Simulation summary

Q: What does MACE-MPA-0 (machine-learned potential) give for the (100) surface of Fe2Ni5 [C2/m] (15.0 Å film)?
A: The surface energy is 2.40 J/m2.

Q: What does DFT-PBEsol give for a (110)-oriented CrB-type HfAl surface (6.2 Å thick)?
A: The surface energy is 2.27 J/m2.

Task: estimate the DFT (LDA) result for the (010) surface of GaAlBAs3 [Cm] (9.4 Å film) (remark: doubtful: it includes the strain energy of another functional's geometry).
Answer: surface energy 0.83 J/m2

Q: What does hybrid DFT (HSE06) give for the (100) surface of FePt2Ni [I-4m2] (9.3 Å film) (remark: doubtful: it includes the strain energy of another functional's geometry)?
A: The surface energy is 1.98 J/m2.

Q: What does hybrid DFT (HSE06) give for a (11-20)-oriented rhombohedral Ti2CSb surface [R-3m, #166] (8.0 Å thick) (remark: doubtful: it includes the strain energy of another functional's geometry)?
A: The surface energy is 1.74 J/m2.

Q: What does hybrid DFT (HSE06) give for a (001)-oriented tetragonal IrRh2 surface [I4_1/amd, #141] (17.1 Å thick) (remark: doubtful: it includes the strain energy of another functional's geometry)?
A: The surface energy is 3.13 J/m2.

Task: estimate the r²SCAN+D3(BJ) result for a (11-20)-oriented hexagonal Ta4AuSiC2 surface [P-6m2, #187] (6.3 Å thick).
Answer: surface energy 3.00 J/m2

Task: estimate the DFT (r2SCAN) result for a (010)-oriented orthorhombic WTi3O8 surface [Immm, #71] (9.8 Å thick).
Answer: surface energy 1.00 J/m2

Task: estimate the HSE12s result for a (100)-oriented tetragonal LaPdGe2Si surface [I4mm, #107] (8.9 Å thick) (remark: doubtful: it includes the strain energy of another functional's geometry).
Answer: surface energy 0.86 J/m2

Task: estimate the PET-OMAD-S (machine-learned potential) result for the (110) surface of AgCu6 [Immm] (6.3 Å film).
Answer: surface energy 1.49 J/m2

Task: estimate the DFT (r2SCAN) result for a (110)-oriented tetragonal Ti2Ta2NbRu5 surface [P4/mmm, #123] (8.6 Å thick).
Answer: surface energy 2.55 J/m2

Task: estimate the PET-OMat-S (machine-learned potential) result for a (100)-oriented tetragonal HfCo2Al5 surface [I4/mmm, #139] (7.9 Å thick).
Answer: surface energy 1.92 J/m2

Q: What does DFT (r2SCAN) give for a (001)-oriented tetragonal Ti6C2O surface [P4_2/mnm, #136] (18.3 Å thick)?
A: The surface energy is 3.28 J/m2.

Q: What does DFT-PBEsol give for a (001)-oriented orthorhombic Y2GeAs surface [Cmcm, #63] (7.9 Å thick)?
A: The surface energy is 1.33 J/m2.

Task: estimate the hybrid DFT (HSE06) result for the (001) surface of Pd2Ge3 [Pnma] (6.3 Å film) (remark: doubtful: it includes the strain energy of another functional's geometry).
Answer: surface energy 1.03 J/m2

Task: estimate the hybrid DFT (HSE06) result for a (010)-oriented monoclinic In3GaPSb3 surface [Cm, #8] (4.4 Å thick) (remark: doubtful: it includes the strain energy of another functional's geometry).
Answer: surface energy 0.37 J/m2